a-SiO₂ (4.1 OH/nm²), band of the bend of OH bonded to Si (the higher in wavenumber of 2 such; one mode per cell) at the reacting site before the step O-H* + O-Ru(EtCp)* → (O)2Ru* + EtCpH (earlier: Ru(EtCp)(dmpd) binds at O-H and loses dmpd as Hdmpd; dmpd = 2,4-dimethylpentadienyl), 1.5 nm² cell by r²SCAN+rVV10 (remark: not checked against measurements; one small patch, and a learned potential made the glass) => infrared intensity per cell for polarization perpendicular to the surface 9.7 km/mol